## β-silicon nitride in P6$_3$/m, pair made of substitutional C on the Si site and substitutional Al on the Si site, net spin moment: 0 μB for charge -1, 1 μB for charge -2
r2SCAN results
remark: the pair isn't bound at some charges
mass-weighted displacement ΔQ between the charge states (-1/-2): 3.32 amu^½ Å
largest displacement of an atom between the charge states (-1/-2): 0.48 Å

## wurtzite AlN in P63mc, C on N's site next to Zr on Al's site, charge +1, spin 1/2, about C3v symmetry, nucleus: N with 4 Al at 1.90 to 1.96 Å, 5.08 Å from the atom with the most spin
PBEsol on HSE06 geometries results
isotropic ¹⁴N hyperfine coupling a: 0.77 MHz
axial ¹⁴N hyperfine coupling b (A∥ = a + 2b): 0.72 MHz
quadrupole coupling eQVzz/h of ¹⁴N: 0.55 MHz
net spin on the atom (in its Voronoi cell): 0.014 electrons

## outward N diffusion at Ru(10-10), weakest-bound N_ads of 7 per cell (10.1 atoms nm⁻²), starting 2.15–4.3 Å below the surface and ending in the first 2.15 Å below it, both at minimum-energy sites, coadsorbates staying on the surface
BEEF-vdW + harmonic transition-state theory on rescaled rev-vdW-DF2 geometries and vibrations results
remark: not checked against measurements; the saddle leads to a state with another adatom moved
log10 of the rate constant in s⁻¹ (200 °C): 2.7
log10 of the rate constant in s⁻¹ (300 °C): 4.4
log10 of the rate constant in s⁻¹ (400 °C): 5.7

## gas-phase ligand exchange Hf(N(CH3)2)3Cp + Al(CH3)3 → Hf(N(CH3)2)2(CH3)Cp + Al(N(CH3)2)(CH3)2
ωB97M-V//ωB97X-D3(BJ) results
Eckart tunneling factor at the highest transition state (100 °C): 1
Eckart tunneling factor at the highest transition state (200 °C): 1
Eckart tunneling factor at the highest transition state (300 °C): 1
Eckart tunneling factor at the highest transition state (400 °C): 1

## a shorted capacitor of wurtzite Al0.67Sc0.33N (0001) between Mo(110) electrodes, 8 cation planes thick, ordered alloy with zigzag chains of the rarer cation, bcc Mo strained to fit the film, single domain, with Si in place of all the outermost cations at its top interface, polarized toward the top interface, planes counted from the interface that the polarization points away from
r2SCAN+rVV10 results
remark: not checked against measurements
density of states at the Fermi level in cation plane 1: 0.041 per eV per cation
density of states at the Fermi level in cation plane 2: 0.0041 per eV per cation
density of states at the Fermi level in cation plane 3: 0.00052 per eV per cation
density of states at the Fermi level in cation plane 4: 7.9e-05 per eV per cation
density of states at the Fermi level in cation plane 5: 0.00015 per eV per cation
density of states at the Fermi level in cation plane 6: 0.00081 per eV per cation

## bare Ta(110), surface Ta atom (bonded to 10 Ta, and to 2 Si of the adsorbate; level with the adsorbate-free surface's top heavy atom) beside the adsorbed product of the step Si2H6 → SiH3* + SiH3*, coverage 0.81 per nm²
RPBE ΔSCF on r2SCAN+rVV10 geometries results
remark: its lab check passed, but had no case like this; the product may have lower forms
core-level Ta 4f7/2 binding energy (from the Fermi level, calibrated to one measured line): 21.62 eV
core-level Ta 4f7/2 binding-energy shift (relative to the substrate's own line): 0.06 eV

## product complex of the gas-phase protolysis TaCp(CO)4 + HI → TaI(CO)4 + CpH, in the singlet electronic state
PBE0-D3(BJ)//ωB97X-D3(BJ) results
remark: not checked against measurements
enthalpy at 298 K relative to the separated reactants: -4.2 kJ/mol

## m-zirconium dioxide, pair made of substitutional Ti on the Zr site and substitutional Si on the Zr site, charge +1, spin 1/2, about C1 symmetry, nucleus: O with 1 Si at 1.67 Å and 2 Zr at 2.46 to 2.64 Å, 2.14 Å from the atom with the most spin
HSE06 results
remark: a lower, rearranged state exists
principal ¹⁷O hyperfine value (smallest in size): -7.09 MHz
principal ¹⁷O hyperfine value (middle in size): -8.27 MHz
principal ¹⁷O hyperfine value (largest in size): -208 MHz
core-polarization part of the isotropic ¹⁷O hyperfine coupling: 57.2 MHz

## amorphous WO3, reaction W-O + HCl → W-Cl + H-O of one molecule with one W-O bond, at one 1.81 Å bond picked as typical, with the attacked W bonded to 4 O, and the leaving O to 2 W at an angle of 124° to the bond, at the transition state
r2SCAN+rVV10 results
remark: a learned potential made the glass; its cells are open ones, with large voids; the attacked bond doesn't fully break
imaginary wavenumber with the rest of the glass held still: 737 cm-1
distance from the attacked W to the leaving O: 1.93 Å
distance from the attacked W to the molecule's Cl: 2.65 Å
distance from the molecule's Cl to the transferred H: 1.50 Å
distance from the leaving O to the transferred H: 1.26 Å

## amorphous InGaZnO4 with 6.9 OH per nm², band of the rock of SiH3 bonded to O (2 modes per cell) at the reacting site before the step O-H* + O-SiH3* → (O)2SiH2* + H2 (earlier: SiH3(NiPr2) binds at O-H and loses NiPr2 as HNiPr2), 1.2 nm² cell
r2SCAN+rVV10 results
remark: such values missed their lab check in r2SCAN+rVV10; one small patch, and a learned potential made the glass
harmonic wavenumber of the band's lowest mode: 720 cm-1
harmonic wavenumber of the band's highest mode: 742 cm-1
harmonic wavenumber (as seen by a field normal to the surface): 736 cm-1
harmonic wavenumber (as seen by a field parallel to the surface): 728 cm-1

## amorphous In-Ga-Zn-O (In:Ga:Zn = 1:4:1), O atom (bonded to 2 In and 1 Ga; 3.14 Å from the defect) at interstitial H (charge -1; as a hydroxyl; nearest metals Ga at 2.4 Å, Zn at 2.4 Å, Ga at 2.5 Å, Ga at 2.5 Å and In at 2.8 Å)
r2SCAN results
remark: not checked against measurements; a learned potential made the glass; metals trap two of the electrons, and in HSE06 such forms are almost never as stable as charge +1; without the cell's charged background, about 0.2 eV higher per unit of positive charge; with the core hole its sign may differ
initial-state O 1s binding-energy shift (relative to its element's mean in the defect-free film): -0.76 eV
initial-state O 1s binding-energy shift (relative to the same atom without the defect): -0.21 eV

## third transition state in the aqueous cleavage of the Si-N bond of Si(OH)3-NHSi(OH)3 (a cluster model of silicon nitride) by F⁻ with NH4⁺, 3 further explicit waters, etchant at 1 mol/L, its parts already together, associative path; at this point: Si-N breaks
B3LYP-D4/C-PCM results
Si-N distance (bond to the leaving group): 2.371 Å
magnitude of the imaginary frequency: 154 cm-1